When the gas-phase dissociative electron attachment e⁻ + VEt3(OH) → VEt3⁻ (rearranged) + OH is calculated with ωB97M-V//ωB97X-D3(BJ) (remark: not checked against measurements), the thermochemical threshold Eth(0 K) is 3.39 eV.
When He migration by the interstitial mechanism in Pd [Fm-3m] is calculated with RPBE on rescaled r²SCAN geometries (remark: not checked against measurements; run without spin, though r2SCAN would give the crystal moments), the activation barrier for 3D migration neglecting zero-point vibrational energy is 0.11 eV and the Em for 3D diffusion (incl. r2SCAN ZPE) is 0.08 eV.
When the Si_{Hf}–Ta_{Hf} center in monoclinic HfO2 [P2_1/c] (charge +1, atom: O with 1 Si at 1.70 Å and 3 Hf at 2.37 to 2.79 Å, 1.7 Å from the defect) is calculated with HSE06 ΔSCF on r²SCAN geometries (remark: such values missed their lab check), the O 1s binding energy shift with respect to the corresponding site in the pristine bulk is 0.53 eV and the O 1s XPS chemical shift vs. the mean of all oxygen sites in the defect-free crystal is 0.79 eV.
We ran r²SCAN+rVV10 on the reaction PH3(g) → PH2* + H* (dissociative adsorption; PH2 goes to the In atom and H to the As atom) at two bonded surface atoms (bare In and bare As) on clean (110) surface of InAs (1.57 nm² cell) (remark: not checked against measurements) and found that its adsorption energy prior to reaction, negative for binding is -0.70 eV and its energy of the product relative to the separated reactants is -0.47 eV.
We ran DFT (PBEsol) on wurtzite AlN alloyed with Ca and Hf at 8.33% and 8.33% of the cation sites, respectively ((0001) film at 0% biaxial strain, one quasi-random Al40Ca4Hf4N48 cell, uniform polarization reversal through the layered hexagonal structure) (remark: not checked against measurements) and found that its polarization switching barrier is 321.9 meV per formula unit, its reaction energy of polarization switching, E_final − E_initial, without dopant rearrangement is 14.9 meV per formula unit and its spontaneous polarization Ps (half the switched charge along c) is 121.5 μC/cm2.
When substoichiometric polar Pca2_1 ZrO2 with uncompensated oxygen vacancies occupying 1.56% of the O sublattice ((111) film at +2% biaxial strain, Zr32O63 cell, uniform polarization reversal through the tetragonal structure) is calculated with HSE06 on r²SCAN+rVV10 geometries (remark: not checked against measurements), the polarization switching barrier is 28.5 meV per formula unit.
When gaseous InF(NH2) (name: amidofluoroindium) is calculated with binary-encounter-Bethe (BEB) theory on G0W0 levels//ωB97X-D3(BJ) (remark: not checked against measurements), the electron-impact TICS at 10 eV is 0.0963 Å², the electron-impact TICS at 12 eV is 0.452 Å², the electron-impact TICS at 15 eV is 1.26 Å², the electron-impact TICS at 20 eV is 2.85 Å², the electron-impact TICS at 30 eV is 5.14 Å² and the electron-impact TICS at 50 eV is 7.49 Å².
When the reaction H2(g) + CH3* → H* + CH4(g) (exchange with a surface group; the molecule's H atom bonds to the surface group's C atom, and the rest of the molecule stays on the surface) at a surface In atom on otherwise clean InP(111)A-2×2 (a neighbouring P bears H, 1.80 nm² cell) is calculated with transition-state theory on HSE06-D3(BJ)//r²SCAN+rVV10 (remark: not checked against measurements), the log10 of the rate in s⁻¹ per unoccupied site for gas-phase reactant at 1 Torr crossing the barrier at 400 °C is -5.9, the log10 of the rate in s⁻¹ per unoccupied site for gas-phase reactant at 1 Torr crossing the barrier at 550 °C is -4.2 and the log10 of the rate in s⁻¹ per unoccupied site for gas-phase reactant at 1 Torr crossing the barrier at 700 °C is -3.1.
When tetragonal (P42/nmc) Hf0.5Zr0.5O2 co-doped with 12.5 at.% La and 6.25 at.% Mo (cation basis) (stress-free, one quasi-random Hf13Zr13La4Mo2O64 cell) is calculated with r2SCAN meta-GGA (remark: not checked against measurements; the tetragonal cell is distorted, and is tetragonal only on average), the ε∞ (mean) is 4.90.
When polar Pca2₁ ZrO2 containing Eu on 12.5% of cation sites together with compensating O-site vacancies on 3.12% of O sites (stress-free, one quasi-random Zr28Eu4O62 cell, single domain, axis 1 the long one and 3 along the polarization as counted from fluorite) is calculated with HSE06 hybrid DFT (remark: not checked against measurements; a more distorted form of the stress-free polar phase is lower), the piezoelectric tensor component d31 is -1.1 pm/V, the piezoelectric tensor component d32 is -2.1 pm/V, the piezoelectric tensor component d15 is -0.9 pm/V and the piezoelectric tensor component d24 is 10.4 pm/V.
When the N_{P}–H_{i} center in cubic GaP (charge +1, C3v symmetry, local vibrational mode: the 2nd highest of 4, a bend or wag of H across its bond to N, 2-fold degenerate) is calculated with RPBE at r²SCAN's lattice, the harmonic mode frequency ω (64-site supercell, Brillouin zone sampled at one point) is 844 cm^-1.
When the reaction Si-C + HCl → Si-Cl + H-C of one molecule with one Si-C bond in amorphous SiOCN containing 11 atomic percent hydrogen (modeled as Si40O40N18C10H14) (at one 1.88 Å bond picked as typical, with the attacked Si bonded to 2 O, 1 N and 1 C, and the leaving C to 4 Si at angles of 105°, 111° and 122° to the bond) is calculated with rev-vdW-DF2 on r²SCAN+rVV10 geometries (remark: barely checked against measurements; the glass is a bond-switching model; probably about 0.2 eV too low, to judge by coupled cluster on molecules; the highest of 2 saddles; a higher saddle may lie on the way), the transition-state energy relative to the gas-phase molecule and pristine glass is 1.84 eV and the activation energy relative to the molecule's lowest-energy state next to the bond is 2.27 eV.